Computed values

Compound  Symmetry  Case  Functional  Remark  Result  measured
LuPb2AsS6  No. 123  -  SevenNet-0 (machine-learned potential)  without LO-TO splitting  ω_max(Γ) 389 cm⁻¹  -
InAlPSb  Pmm2  at 1 GPa  DFT (PBEsol)  -  density of states within about 0.2 eV of the Fermi energy 0.364 states/eV per atom; mean Fermi velocity ⟨vF⟩ 9.468 10⁵ m/s  -
Al5P2As3  No. 160  -  DFT (PBEsol)  -  theoretical VBM–CBM gap 1.3 eV  -
Al2SeS  No. 160  -  PBE+D4  -  me* 0.47 mₑ  -
HfGeSi2O8  Imm2  -  DFT (PBEsol)  -  first-shell Hf bond distance (max.) 2.041 angstrom  -
CsCrP2Se7  No. 5  -  HSEsol  -  theoretical VBM–CBM gap 2.1 eV  -
CsBe3FeF9  P1  -  PBE+U  -  average volume per atom 15 Å³/atom  -
LiNbO3-type MgSnO3  -  -  DFT (r2SCAN)  -  theoretical VBM–CBM gap 3.1 eV  MgSnO3 (phase not stated): optical gap 3.38 eV (film, direct allowed, spray-deposited from 1:1 Mg:Sn solution, annealed at 500 C, Tauc plot)
HgTiO3  R-3c  -  PET-MAD-S 1.6 (machine-learned potential)  -  average volume per atom 11 Å³/atom  -
RuCo2IrSi8  No. 47  at 12 GPa  DFT (PBEsol)  -  density of states within about 0.4 eV of the Fermi energy 0.331 states/eV per atom  -
rhombohedral CsGeBr3  -  -  DFT-LDA  doubtful: the gap is so narrow that the bands may be crossed or inverted  theoretical direct gap Eg,dir 0.094 eV  -
Cd2Cl3Br  No. 187  -  DFT (PBE)  doubtful  average electronic part of the relative permittivity 3.641  -